First-principles data

Formula; Case; Theory; Remark; Result
an isolated pair of neutral P and Cr atoms; lowest electronic state found, relative to the separate atoms; scalar-relativistic r2SCAN; not checked against measurements; "interaction energy (1.1 Å apart) 40.05 eV; interaction energy (1.2 Å apart) 25.38 eV; interaction energy (1.3 Å apart) 15.94 eV; interaction energy (1.4 Å apart) 9.339 eV; interaction energy (1.5 Å apart) 4.883 eV; interaction energy (1.6 Å apart) 1.945 eV"
amorphous InGaZnO_x (In/Ga/Zn molar ratio 1/3/6); "Zn atom (neighbours O at 1.94, 1.94, 2.00 and 2.09 Å; nearest metal Zn at 2.79 Å), no defects, quench #3"; r2SCAN ΔSCF; "not checked against measurements; a learned potential made the glass"; core-level Zn 2p binding-energy shift (relative to its element's mean in the defect-free film) 0.00 eV
a-InGaZnO₄ (low density, 5.24 g/cc); O atom (bonded to 1 In and 2 Zn at 1.87 to 2.02 Å), no defects, quench #7; HSE06 on r2SCAN geometries; "such values missed their lab check; a learned potential made the glass"; quadrupole coupling C_Q of ¹⁷O 4.83 MHz
free-standing HfO₂ slab (parent phase: polar orthorhombic Pca21, orientation: (110), cation layers: 16); polar axis ∥ c, adsorbate-free; r2SCAN+rVV10; not checked against measurements; "surface stress along the cell's 5.04 Å edge (positive if tensile) -2.80 N/m; surface stress perpendicular to the cell's 5.04 Å edge (positive if tensile) 0.65 N/m; magnitude of the shear surface stress along the cell's 5.04 Å edge 0.02 N/m"
Ru(0001) with a quarter monolayer of atomic oxygen adsorbed at hcp hollows in a (2×2) arrangement; "C atom (in C9H9O3Ru; bonded to 2 H and C, and to Ru of the surface) of the adsorbed product of the step Ru(dmbd)(CO)3 → C9H9O3Ru* + H* (Ru(dmbd)(CO)3 dissociates at a C-H bond of one of the diene's methyls; dmbd = 2,3-dimethylbutadiene), adsorption density 0.99 nm⁻²"; r2SCAN ΔSCF on r2SCAN+rVV10 geometries; "its lab check passed, but had no case like this; the product may have lower forms"; core-level C 1s binding energy (from the Fermi level, calibrated to one measured line) 283.08 eV
monoclinic (P21/c) HfO2 with La on 18.8% of the cation sites and compensating vacancies on 4.69% of the O sites; stress-free, one quasi-random Hf26La6O61 cell; r2SCAN+rVV10; not checked against measurements; "Hill bulk modulus 158 GPa; Hill shear modulus 75 GPa"
wurtzite aluminum nitride; Cl atom occupying a N lattice site (Cl_{N}), energetically preferred configuration in each charge state; DFT-HSE06; not checked against measurements; "transition level above the valence band top at a hydrostatic volume change of -1.5% (+2/+1) 4.727 eV; transition level above the valence band top at a hydrostatic volume change of +1.5% (+2/+1) 4.642 eV; transition level above the valence band top at -2% biaxial strain in the (001) plane (+2/+1) 4.837 eV; transition level above the valence band top at +2% biaxial strain in the (001) plane (+2/+1) 4.490 eV; transition level above the valence band top at -1% strain under uniaxial stress along [100] in the most favourable orientation (+2/+1) 4.705 eV; transition level above the valence band top at +1% strain under uniaxial stress along [100] in the most favourable orientation (+2/+1) 4.644 eV"
isolated neutral Cd–Hf atom pair; lowest electronic state found, relative to the separated-atom limit; scalar-relativistic PBE0; "not checked against measurements; lacks spin-orbit coupling, which matters here"; "interaction energy (1.1 Å apart) 160.7 eV; interaction energy (1.2 Å apart) 104.9 eV; interaction energy (1.3 Å apart) 69.46 eV; interaction energy (1.4 Å apart) 46.45 eV; interaction energy (1.5 Å apart) 31.41 eV; interaction energy (1.6 Å apart) 21.46 eV"
gas-phase dissociative electron attachment e⁻ + GaH3(NHMe2) → GaH2(NHMe2) + H⁻; -; r2SCAN-D4//ωB97X-D3(BJ); not checked against measurements; thermochemical threshold energy at 0 K 2.77 eV
amorphous In-Zn oxide (In:Zn = 1:1); "O atom (neighbours In at 2.09 Å (which has 5 O), In at 2.19 Å (6 O), In at 2.28 Å (6 O), In at 2.34 Å (5 O); 2.37 Å from the defect) at an O vacancy (charge +2; the missing O was bonded to 3 In and 1 Zn; nearest metals Zn at 2.1 Å, In at 2.2 Å, In at 2.5 Å, In at 2.7 Å and Zn at 3.4 Å), 1 eV broadening, energy scale calibrated to ZnO's measured peak"; r2SCAN with half a core hole; "such values missed their lab check; a learned potential made the glass"; "onset of the O K-edge absorption (where the cross-section reaches 0.25 Mb) 531.04 eV; centroid of the O K-edge absorption (over 528 to 548 eV) 538.24 eV; peak energy of the O K-edge absorption (1st of 3 peaks) 533.5 eV; peak energy of the O K-edge absorption (2nd of 3 peaks) 539.0 eV; peak energy of the O K-edge absorption (3rd of 3 peaks) 545.1 eV"
polar orthorhombic (Pca21) HfO2 with Ce on 6.25% of the cation sites; (001) film at 0% biaxial strain, one quasi-random Hf30Ce2O64 cell, uniform polarization reversal with the polar and spacer layers swapping roles; DFT (LDA); not checked against measurements; "switching barrier 66.6 meV per formula unit; energy of the reversed state relative to the start, with the dopants left in place 0.0 meV per formula unit; spontaneous polarization (half the charge switched along c) 53.9 μC/cm²"
interstitial Na impurity in a-Si:H with hydrogen concentration of 10 at.%; net charge +1, mean of per-cell minimum-energy sites; DFT-r2SCAN; a learned potential made the glass; net spin moment 0 μB